| compound | symmetry | case | method | remark | result |
|---|---|---|---|---|---|
| clean Mo(110) | - | C atom (in C4F4; bonded to F and 2 C, and to Mo of the surface) of reacted hexafluorobutadiene (split into C4F4 (on Mo) and 2 × F (on Mo)), surface coverage 0.89 nm⁻² | PBEsol ΔSCF on r2SCAN+rVV10 geometries | not checked against measurements; other products may be lower | core-level C 1s binding-energy shift (relative to C bonded to 2 C and F in gaseous C4F6, after adding the adsorbate-free surface's work function) -3.07 eV |
| amorphous indium zinc oxide with an atomic In:Zn ratio of 1:1 | - | O atom (bonded to 3 In and 1 Zn; 3.28 Å from the defect) at an O vacancy (charge +2; the missing O was bonded to 3 In and 1 Zn; nearest metals In at 2.1 Å, Zn at 2.5 Å, In at 2.6 Å, In at 2.6 Å and In at 3.5 Å) | r2SCAN meta-GGA | not checked against measurements; a learned potential made the glass; includes a lasting rearrangement of the glass; without the cell's charged background, about 0.2 eV higher per unit of positive charge; with the core hole its sign may differ | O 1s binding energy shift in the initial-state approximation, relative to the O mean in the pristine film 0.12 eV; ΔEB(O 1s, initial state) with respect to the same site in the defect-free cell -0.01 eV |
| Ru(0001) with one hcp-bound O atom per four top-layer Ru atoms (2×2 periodicity) | - | surface Ru atom (bonded to O and 9 Ru, and to Cl of the adsorbate; 1.1 Å below the adsorbate-free surface's top heavy atom; one of 2 alike) beside intact adsorbed MoCl5, surface coverage 0.99 nm⁻² | r2SCAN on r2SCAN+rVV10 geometries | at best metastable, as a reacted form is lower | atoms-in-molecules (AIM) charge on Ru in the ground state 0.34 e; Ru Bader charge (core-hole state, incl. hole charge) 0.02 e |
| Σ11 (110) twist grain boundary in bcc Ta | - | - | r2SCAN meta-GGA | not checked against measurements | separation energy per unit area with respect to the crystal's relaxed free surfaces 4.43 J/m2; single-crystal cleavage work parallel to the boundary planes 5.14 J/m2 |
| aqueous-phase hydrolysis of the Ge-Si linkage by water in the Ge(SiH3)(OH)2-SiH3 cluster representing SiGe | - | +3 explicit H2O, pure H2O, associative | ωB97M-V/C-PCM//B3LYP-D4 | this method missed its lab check; in ωB97M-V/SMD it lies below a neighboring minimum, so is no barrier from that side | Gibbs activation energy ΔG‡ of TS1 measured from the separate reactants (2 H transfers with formation of the Ge-O bond, 25 °C) 99.9 kJ mol⁻¹; Gibbs free energy of TS3 (2 H transfers) relative to the separated reactants at 25 °C 153.0 kJ mol⁻¹ |
| the gas-phase ion-pair formation e⁻ + InCl2(OSiMe3) → InCl2⁻ + OSiMe3⁺ (rearranged) + e⁻ | - | - | ωB97M-V//ωB97X-D3(BJ) | not checked against measurements | thermochemical threshold Eth(0 K) 6.34 eV |
| isolated Al atom on suspended pristine single-layer h-BN | - | - | RPBE on r2SCAN+rVV10 geometries | the same calculation in r2SCAN+rVV10 missed its lab check | E_sheet + E_free atom − E_sheet+atom at the most stable site -0.04 eV; transition-state energy for penetration relative to the free atom 5.32 eV |
| amorphous InGaZnO4 of low density (5.24 g/cm³) | - | O atom (bonded to 2 Ga and 1 Zn; 2.94 Å from the defect) at an O vacancy holding one H (charge -1; as H on metal; the missing O was bonded to 2 Ga and 1 Zn; nearest metals Ga at 1.8 Å, Zn at 2.0 Å, Ga at 2.8 Å, Zn at 3.1 Å and Zn at 3.6 Å) | LAK on r2SCAN geometries | such values missed their lab check; a learned potential made the glass; it may ionize in a larger cell; metals trap two of the electrons, and in HSE06 such forms are almost never as stable as charge +1 | ¹⁷O C_Q -4.60 MHz |
| diamond cubic silicon | Fd-3m, No. 227 | monovacancy paired with a substitutional Ga impurity (VSi–GaSi), charge state -1, S = 1, approximately C_3v symmetry | DD-PBE0 on HSE06 geometries | - | summed spin population Σρ(Ga) 0.00 electrons; summed spin population Σρ(Si) 2.00 electrons |
| Gd-doped rutile TiO2 with 2 Gd replacing Ti and 1 O vacancy per 8 formula units | - | most stable of the configurations tested, unstressed C2 structure, axes as in ideal rutile with a ≤ b | PBEsol on r2SCAN+rVV10 geometries | not checked against measurements | mean Born effective charge Z*aa of O -2.60 e; bb component of the Born effective charge tensor averaged over O sites -2.60 e; average c-axis Born charge of oxygen -3.00 e |
| hydroxylated bixbyite In2O3(111), with 3.4 bridging OH per nm², after replacing 3.4 OH per nm² by Br | - | 1.78 nm² supercell | r2SCAN+rVV10 | - | mean net atomic charge (Bader) of added Br with 2 In neighbours -0.60 e; d_Br-In (avg.), added Br bound to 2 In 2.790 angstrom |
| amorphous In-Ga-Zn oxide (In:Ga:Zn = 1:1:2) | - | O atom (bonded to 2 In, 1 Ga and 1 Zn; 3.39 Å from the defect) at an O vacancy holding one H (charge -1; as H on metal; the missing O was bonded to 2 In and 2 Zn; nearest metals Zn at 1.6 Å, In at 1.9 Å, Zn at 2.3 Å, In at 2.8 Å and Zn at 3.5 Å) | r2SCAN meta-GGA | such values missed their lab check; a learned potential made the glass; metals trap two of the electrons, and in HSE06 such forms are almost never as stable as charge +1 | ¹⁷O C_Q 4.52 MHz; electric field gradient asymmetry parameter 0.28 |
| gas-phase reaction Zr(NMe2)3(Me-amd) → Zr(NMe2)2(Me-amd) + NMe2 | - | Me-amd: N,N'-dimethylacetamidinato | PBE0-D3(BJ) | - | d(Zr-N) to the leaving ligand in the reactant 2.073 angstrom; total Wiberg-Mayer bond order to the leaving ligand 0.87; inverse compliance constant of the breaking bond 251 N/m; net charge on the dissociating ligand in the undissociated reactant from Bader analysis -0.61 e; vertical electronic dissociation energy (unrelaxed fragments) 384 kJ mol⁻¹ |
| gas-phase dissociation GaH2(NEtMe)⁻ → GaH(NEtMe) + H⁻ | - | - | ωB97M-V//ωB97X-D3(BJ) | not checked against measurements; the ion is at best metastable | dissociation energy at 0 K 2.68 eV |
| Ti(NH2)F4* → Ti(HF)(NH)F3* on N/Ti-terminated TiN(100) | - | - | optB88-vdW//rev-vdW-DF2 | this method puts whole depositions too far uphill | surface reaction energy ΔE, each adsorbate in its own cell 1.66 eV |
| reaction of [Si(C2H3O2)(OH)3] with C2H4O2 in water to give [Si(C2H3O2)2(OH)2] and H2O | - | ligand, in any protonation state: acetate | LC-ωPBE-D3(BJ)/SMD//B3LYP-D4 with no outer waters | not checked against measurements, and ωB97M-V/SMD's mean absolute error on binding constants is 8.1 log units | log K at 25 °C -5.0 |
| polar orthorhombic (Pca21) ZrO2 with Ca on 3.12% of the cation sites and compensating vacancies on 1.56% of the O sites | - | (111) thin film, in-plane biaxial strain +1%, one Zr31CaO63 quasirandom supercell, homogeneous ferroelectric switching with the path passing through the tetragonal polymorph | r2SCAN meta-GGA | the same calculation in r2SCAN+rVV10 missed its lab check; real films switch at far lower fields | intrinsic coercive field from the maximum slope of the switching path, forward 7.7 MV/cm; intrinsic coercive field from the maximum slope of the switching path, backward 4.7 MV/cm |
| cluster of 2 Ni atoms on W(110) | - | best structure from the search, no reaction with the substrate | RPBE | the same calculation in r2SCAN+rVV10 missed its lab check | island binding energy per atom with respect to well-separated adatoms (> 0 if bound) 0.08 eV; E_detach (one atom to an isolated adatom) 0.16 eV; excess energy per atom relative to the bulk metal -0.26 eV; E_bind per atom, free-atom reference (positive = stable) 4.39 eV |
| an O vacancy with added 2 H near the interface of amorphous HfO2 on amorphous InGaZn4O7 | - | 1.0 Å into the amorphous HfO2 from interface 1 | HSE06 hybrid DFT | one site in one model; not checked against measurements | binding energy of 2 H relative to free atoms (positive = bound), in charge state +1 before and after 4.12 eV; binding energy of 2 H relative to free atoms (positive = bound), in charge state 0 before and after 5.56 eV |
| wurtzite-type GaN with boron substituted on 8.33% of the cation sites | - | zero stress, one Ga44B4N48 special quasirandom structure (SQS) | r2SCAN meta-GGA | the same calculation in r2SCAN+rVV10 missed its lab check | εxx^∞ (x ⊥ c) 5.37; electronic dielectric constant along [0001] 5.54 |
| gas-phase abstraction pathway from SiH2(CH3)2 + OH to SiH2(CH2)(CH3) + H2O | - | - | transition-state theory with Eckart tunneling on PW6B95-D3(BJ)//ωB97X-D3(BJ) | - | log10(k∞/cm³ molecule⁻¹ s⁻¹) at 100 °C -11.6; log10(k∞/cm³ molecule⁻¹ s⁻¹) at 200 °C -11.7; log10(k∞/cm³ molecule⁻¹ s⁻¹) at 300 °C -11.7; log10(k∞/cm³ molecule⁻¹ s⁻¹) at 400 °C -11.7 |
| gaseous Hf(MeCp)Me(OMe)⁻ | - | singlet, anion of: methoxo(methyl)(methylcyclopentadienyl)hafnium | PBE0-D3(BJ)//ωB97X-D3(BJ) | more diffuse functions might bind the anion more | E(triplet) − E(singlet) 0.31 eV |
| short-circuited capacitor of tetragonal P4mm BaTiO3(001) with Rh-terminated RhAl(001) electrodes | - | thickness 17 cation planes, terminated by BaO, RhAl in the CsCl structure strained to match the ferroelectric, abrupt junctions, single-domain state | PBEsol with a finer k-mesh on r2SCAN+rVV10 geometries | the same calculation in r2SCAN+rVV10 missed its lab check; the electrode is strained by up to 5.7%; includes any change in the interface's bonding | change in the interfacial barrier EC − EF on ferroelectric switching (P away from minus toward the electrode) -0.11 eV |
| Sc-doped monoclinic ZrO2 (P21/c) with Sc on 6.25% of cation sites and charge-compensating vacancies on 1.56% of O sites | - | on a (111) polar-phase template at 0% epitaxial strain, in its own energetically favored orientation, one Zr30Sc2O63 quasirandom configuration | r2SCAN meta-GGA | not checked against measurements; the monoclinic phase is strongly distorted | shortest pseudocubic lattice parameter 5.104 angstrom; middle pseudocubic lattice parameter 5.202 angstrom; longest pseudocubic lattice constant 5.418 angstrom |
| the gas-phase dissociation CHBrI2⁻ → CBrI2⁻ + H | - | - | ωB97M-V//ωB97X-D3(BJ) | not checked against measurements | dissociation energy at 0 K 2.99 eV |
| CHC(O)CHO* + O* → CHC(O)CO* + OH* on Cu(111) | - | - | optB88-vdW//rev-vdW-DF2 | not checked against measurements | surface reaction energy ΔE, each adsorbate in its own cell 0.07 eV |
| reactant-side complex (gas-phase oxidative addition, Ru(C6H6) + SiH2Cl2 → RuH(SiHCl2)(C6H6)) | - | triplet electronic state | PW6B95-D3(BJ)//ωB97X-D3(BJ) (ωB97X-V for some structures) | not checked against measurements | enthalpy minus the summed enthalpies of the isolated reactants, all at 298 K -15.1 kJ mol⁻¹ |
| amorphous In-Ga-Zn oxide (In:Ga:Zn = 2:1:2) | - | Zn atom (bonded to 4 O; 2.47 Å from the defect) at interstitial H (charge -1; as H on metal; nearest metals Zn at 1.6 Å, In at 2.1 Å, Zn at 2.5 Å, Ga at 2.5 Å and Zn at 3.2 Å) | HSE06 on r2SCAN geometries | such values missed their lab check; a learned potential made the glass; usually not the lowest form at this charge; includes a lasting rearrangement of the glass | C_Q (e²qQ/h) of ⁶⁷Zn -13.8 MHz |
| the gas-phase reaction CH3CHCO → CH3CH + CO | - | - | r2SCAN-D4//PBE0-D3(BJ) | not checked against measurements | enthalpy of reaction at 298 K 313.9 kJ mol⁻¹ |
| aqueous-phase scission of the silicon–oxygen bond in Si(OH)3-OSiH3 (a molecular model for SiO2) by the OH⁻ ion | - | with 3 extra explicit water molecules and 1 M etchant, via an associative route | ωB97M-V/SMD//B3LYP-D4 | this method missed its lab check | electronic energy of the reactant complex relative to the isolated reactants -92.7 kJ mol⁻¹; electronic energy change from the isolated reactants to the first TS (silicon–oxygen bond formation and hydrogen transfer) -41.3 kJ mol⁻¹; electronic energy ΔE of the addition intermediate referenced to the free reactants -84.7 kJ mol⁻¹; electronic energy of TS2 (Si-O bond cleavage) relative to the separated reactants -54.1 kJ mol⁻¹; ΔEel(separated reactants → product complex) -92.3 kJ mol⁻¹ |
| silicon vacancy on the Rh/Si-terminated (101) face of RhSi in the MnP structure | - | surface atoms displaced to the lowest-energy structure found in the as-cut cell | r2SCAN meta-GGA | not checked against measurements; uses lower magnetic states in which it wasn't relaxed | E_form^eff (T = 300 °C, vs. bulk crystal at exact stoichiometry) 0.88 eV |
| OH⁻-induced Si–Si bond breaking in water at a SiH(OH)-Si edge position of the H-passivated Si10 cage mimicking Si(100) | - | with 3 extra explicit water molecules and 1 M etchant, via an associative route | LC-ωPBE-D3(BJ)/SMD//B3LYP-D4 | this method missed its lab check | ΔG‡(25 °C, largest rise from reactants or any earlier minimum) 59.9 kJ mol⁻¹; common logarithm of the transition-state theory (TST) rate per bond per second in 1 molar etchant at 25 °C 2.3 |